Crystal & Symmetry & Case & Method & Remark & Formation energy [eV] \\
\hline
monoclinic ordered GaP$_{0.5}$As$_{0.25}$Sb$_{0.25}$ & Pm, #6 & neutral vacancy on the Ga sublattice (V$_{\mathrm{Ga}}$) (next to 3 P and 1 Sb), vs. pure elements, 32 atoms/cell & r²SCAN+D4 & doubtful: it includes the strain energy of another functional's geometry & 3.09 \\
trigonal Cd$_{5}$MgSTe$_{5}$ & P3m1, #156 & neutral vacancy on the Te sublattice (V$_{\mathrm{Te}}$) (site 4 of 5), vs. pure elements, 36 atoms/cell & r2SCAN & - & 2.98 \\
orthorhombic ordered Hg$_{0.5}$Zn$_{0.5}$Te & C222, #21 & neutral Te self-interstitial (Te$_{\mathrm{i}}$), vs. pure elements, 24 atoms/cell & N12 & doubtful: it includes the strain energy of another functional's geometry & 1.88 \\
Sc6RuP2 & P31m & neutral Ru-on-P antisite, 27-atom cell, from the pure elements & HSE06 & doubtful: it includes the strain energy of another functional's geometry & 1.96 \\
monoclinic Al$_{2}$Ge$_{2}$O$_{7}$ & P2$_{1}$/m, #11 & neutral Al antisite on the Ge site (Al$_{\mathrm{Ge}}$) (site 1 of 2), vs. pure elements, 44 atoms/cell & HSE06 & - & -1.60 \\
orthorhombic Al$_{6}$Ni$_{5}$Pt & Pmmm, #47 & neutral Pt antisite on the Al site (Pt$_{\mathrm{Al}}$) (next to 6 Al and 8 Ni), vs. pure elements, 24 atoms/cell & PBEsol & - & 0.50 \\
Mg2LaCo9 & C2/m & neutral Co vacancy (12-fold site), 36-atom cell, from the pure elements & PBEsol & - & 0.27 \\
CsRbHgF6 & P3m1 & neutral O interstitial, 27-atom cell, from the pure elements & r²SCAN+D4 & - & 1.55 \\